DFT results

rhombohedral ZnIrMg<sub>2</sub>O<sub>6</sub> (space group R3)
functional: MACE-MPA-0 (machine-learned potential)
stiffness matrix element C44: 29.80 GPa
Poisson's ratio ν<sub>H</sub> in the Hill approximation: 0.363
longitudinal wave speed c<sub>L</sub> in a polycrystal: 5.154 km s⁻¹
speed of sound (shear waves, polycrystal): 2.388 km s⁻¹
Θ<sub>D</sub> (elastic): 360.6 K

tetragonal NiPd<sub>4</sub>Ru<sub>4</sub> (space group I4/mmm)
functional: MACE-MPA-0 (machine-learned potential)
stiffness matrix element C44: 125.3 GPa
Poisson's ratio ν<sub>H</sub> in the Hill approximation: 0.289
longitudinal wave speed c<sub>L</sub> in a polycrystal: 5.285 km s⁻¹
speed of sound (shear waves, polycrystal): 2.880 km s⁻¹
Θ<sub>D</sub> (elastic): 394.0 K

fcc gold
functional: PBEsol
stiffness matrix element C44: 35.11 GPa
Poisson's ratio ν<sub>H</sub> in the Hill approximation: 0.435
longitudinal wave speed c<sub>L</sub> in a polycrystal: 3.279 km s⁻¹
speed of sound (shear waves, polycrystal): 1.110 km s⁻¹
Θ<sub>D</sub> (elastic): 146.2 K
observed: C44 = 42 GPa (cubic, single crystal, 296.5 K), Poisson's ratio = 0.42 (fcc, as drawn), longitudinal speed of sound = 3.24 km/s (approximate), transverse speed of sound = 1.2 km/s (approximate), Debye temperature = 165 K (low-temperature value)

trigonal GaIn<sub>5</sub>P<sub>3</sub>Sb<sub>3</sub> (space group P3m1)
functional: SevenNet-0 (machine-learned potential)
stiffness matrix element C44: 10.38 GPa
Poisson's ratio ν<sub>H</sub> in the Hill approximation: 0.352
empirically estimated Vickers hardness: 1.997 GPa
longitudinal wave speed c<sub>L</sub> in a polycrystal: 3.389 km s⁻¹
speed of sound (shear waves, polycrystal): 1.620 km s⁻¹
Θ<sub>D</sub> (elastic): 174.1 K

trigonal AlGa<sub>5</sub>P<sub>4</sub>Sb<sub>2</sub> (space group P3m1)
functional: PET-OMAD-S (machine-learned potential)
stiffness matrix element C44: 27.40 GPa
Poisson's ratio ν<sub>H</sub> in the Hill approximation: 0.291
empirically estimated Vickers hardness: 4.786 GPa
longitudinal wave speed c<sub>L</sub> in a polycrystal: 4.876 km s⁻¹
speed of sound (shear waves, polycrystal): 2.646 km s⁻¹
Θ<sub>D</sub> (elastic): 310.4 K

trigonal La<sub>6</sub>O<sub>6</sub>SeS<sub>2</sub> (space group P-31m)
functional: MACE-MPA-0 (machine-learned potential)
stiffness matrix element C44: 53.68 GPa
Poisson's ratio ν<sub>H</sub> in the Hill approximation: 0.294
longitudinal wave speed c<sub>L</sub> in a polycrystal: 5.135 km s⁻¹
speed of sound (shear waves, polycrystal): 2.771 km s⁻¹
Θ<sub>D</sub> (elastic): 338.0 K

cubic ZnLi<sub>3</sub> (space group Fm-3m)
functional: PBEsol
stiffness matrix element C44: 22.04 GPa
Poisson's ratio ν<sub>H</sub> in the Hill approximation: 0.334

rhombohedral ZnGeSe<sub>3</sub> (space group R-3)
functional: MACE-MPA-0 (machine-learned potential)
stiffness matrix element C44: 2.04 GPa
Poisson's ratio ν<sub>H</sub> in the Hill approximation: 0.350

CaTlInPbCl6 (space group R3)
functional: PET-OMat-S (machine-learned potential)
stiffness matrix element C44: 8.70 GPa
Poisson's ratio ν<sub>H</sub> in the Hill approximation: 0.355
longitudinal wave speed c<sub>L</sub> in a polycrystal: 2.804 km s⁻¹
speed of sound (shear waves, polycrystal): 1.331 km s⁻¹
Θ<sub>D</sub> (elastic): 138.8 K

tetragonal NiTa<sub>4</sub> (space group I4/m)
functional: SevenNet-0 (machine-learned potential)
remark: doubtful: it relaxed to a cell whose proportions differ from the given one's by over 8%
stiffness matrix element C44: 38.70 GPa
Poisson's ratio ν<sub>H</sub> in the Hill approximation: 0.428
longitudinal wave speed c<sub>L</sub> in a polycrystal: 3.968 km s⁻¹
speed of sound (shear waves, polycrystal): 1.403 km s⁻¹
Θ<sub>D</sub> (elastic): 184.9 K

rhombohedral TaSc<sub>6</sub>O<sub>12</sub> (space group R-3)
functional: SevenNet-l3i5 (machine-learned potential)
stiffness matrix element C44: 61.48 GPa
Poisson's ratio ν<sub>H</sub> in the Hill approximation: 0.334
longitudinal wave speed c<sub>L</sub> in a polycrystal: 6.716 km s⁻¹
speed of sound (shear waves, polycrystal): 3.354 km s⁻¹
Θ<sub>D</sub> (elastic): 493.3 K

NiCo6In (space group P4/mmm)
functional: PBEsol
stiffness matrix element C44: 105.8 GPa
Poisson's ratio ν<sub>H</sub> in the Hill approximation: 0.337
longitudinal wave speed c<sub>L</sub> in a polycrystal: 5.563 km s⁻¹
speed of sound (shear waves, polycrystal): 2.761 km s⁻¹
Θ<sub>D</sub> (elastic): 408.8 K

Mg7Se5Te2 (space group R3m)
functional: PET-OMAD-S (machine-learned potential)
stiffness matrix element C44: 10.56 GPa
Poisson's ratio ν<sub>H</sub> in the Hill approximation: 0.371
longitudinal wave speed c<sub>L</sub> in a polycrystal: 4.082 km s⁻¹
speed of sound (shear waves, polycrystal): 1.848 km s⁻¹
Θ<sub>D</sub> (elastic): 204.1 K

tetragonal Ir<sub>4</sub>MnNb<sub>5</sub> (space group P4/mmm)
functional: PET-OMat-S (machine-learned potential)
remark: doubtful: the cell is unstable against strain in DFT
stiffness matrix element C44: 40.00 GPa
Poisson's ratio ν<sub>H</sub> in the Hill approximation: 0.386
longitudinal wave speed c<sub>L</sub> in a polycrystal: 4.830 km s⁻¹
speed of sound (shear waves, polycrystal): 2.079 km s⁻¹
Θ<sub>D</sub> (elastic): 278.3 K

WRh2 (space group I4/mmm)
functional: MACE-MPA-0 (machine-learned potential)
stiffness matrix element C44: 160.7 GPa
Poisson's ratio ν<sub>H</sub> in the Hill approximation: 0.271
longitudinal wave speed c<sub>L</sub> in a polycrystal: 5.566 km s⁻¹
speed of sound (shear waves, polycrystal): 3.121 km s⁻¹
Θ<sub>D</sub> (elastic): 420.6 K

Ti4MnAu3 (space group P4/mmm)
functional: MACE-MPA-0 (machine-learned potential)
stiffness matrix element C44: 47.25 GPa
Poisson's ratio ν<sub>H</sub> in the Hill approximation: 0.386
longitudinal wave speed c<sub>L</sub> in a polycrystal: 3.958 km s⁻¹
speed of sound (shear waves, polycrystal): 1.703 km s⁻¹
Θ<sub>D</sub> (elastic): 226.4 K

In4GaN5 (space group I-4m2)
functional: PET-OMAD-S+D3(BJ) (machine-learned potential)
stiffness matrix element C44: 77.76 GPa
Poisson's ratio ν<sub>H</sub> in the Hill approximation: 0.331
empirically estimated Vickers hardness: 8.364 GPa
longitudinal wave speed c<sub>L</sub> in a polycrystal: 5.623 km s⁻¹
speed of sound (shear waves, polycrystal): 2.827 km s⁻¹
Θ<sub>D</sub> (elastic): 388.4 K

hexagonal Ag<sub>3</sub>Ni<sub>2</sub>Sc<sub>3</sub> (space group P-62m)
functional: SevenNet-l3i5 (machine-learned potential)
stiffness matrix element C44: 18.65 GPa
Poisson's ratio ν<sub>H</sub> in the Hill approximation: 0.377
longitudinal wave speed c<sub>L</sub> in a polycrystal: 4.459 km s⁻¹
speed of sound (shear waves, polycrystal): 1.982 km s⁻¹
Θ<sub>D</sub> (elastic): 255.6 K

tetragonal CClN (space group I4mm)
functional: MACE-MPA-0+D3(BJ) (machine-learned potential)
stiffness matrix element C44: 4.13 GPa
Poisson's ratio ν<sub>H</sub> in the Hill approximation: 0.327

rhombohedral W<sub>5</sub>Mo<sub>2</sub> (space group R-3m), on the lattice of Ta2W5
functional: EAM (force field)
stiffness matrix element C44: 140.2 GPa
Poisson's ratio ν<sub>H</sub> in the Hill approximation: 0.279
longitudinal wave speed c<sub>L</sub> in a polycrystal: 5.266 km s⁻¹
speed of sound (shear waves, polycrystal): 2.916 km s⁻¹
Θ<sub>D</sub> (elastic): 380.8 K

tetragonal AlZnCo<sub>2</sub>Ru<sub>2</sub>Ti<sub>2</sub> (space group P-4m2)
functional: SevenNet-0 (machine-learned potential)
stiffness matrix element C44: 66.80 GPa
Poisson's ratio ν<sub>H</sub> in the Hill approximation: 0.375
longitudinal wave speed c<sub>L</sub> in a polycrystal: 5.905 km s⁻¹
speed of sound (shear waves, polycrystal): 2.641 km s⁻¹
Θ<sub>D</sub> (elastic): 373.8 K

Ga5P4As (space group R-3m)
functional: MACE-MPA-0 (machine-learned potential)
stiffness matrix element C44: 55.50 GPa
Poisson's ratio ν<sub>H</sub> in the Hill approximation: 0.273
longitudinal wave speed c<sub>L</sub> in a polycrystal: 5.275 km s⁻¹
speed of sound (shear waves, polycrystal): 2.947 km s⁻¹
Θ<sub>D</sub> (elastic): 378.1 K

tetragonal Zn<sub>4</sub>Ag<sub>5</sub>W (space group P4/mmm)
functional: PET-OMat-S (machine-learned potential)
stiffness matrix element C44: 40.78 GPa
Poisson's ratio ν<sub>H</sub> in the Hill approximation: 0.391
longitudinal wave speed c<sub>L</sub> in a polycrystal: 3.586 km s⁻¹
speed of sound (shear waves, polycrystal): 1.519 km s⁻¹
Θ<sub>D</sub> (elastic): 202.0 K

hexagonal GaNiO<sub>3</sub> (space group P6<sub>3</sub>/mmc)
functional: MACE-MPA-0 (machine-learned potential)
stiffness matrix element C44: 45.45 GPa
Poisson's ratio ν<sub>H</sub> in the Hill approximation: 0.384
longitudinal wave speed c<sub>L</sub> in a polycrystal: 6.259 km s⁻¹
speed of sound (shear waves, polycrystal): 2.713 km s⁻¹
Θ<sub>D</sub> (elastic): 416.4 K